At the r2SCAN level, YCoP2 (I-4m2) (remark: without LO-TO splitting) shows a top optical phonon of 395 cm⁻¹.

At the PET-OMAD-S (machine-learned potential) level, NiAs-type SnCu (under +1.5% shear between [0001] and [11-20]) (remark: without LO-TO splitting) shows a top optical phonon of 232 cm⁻¹.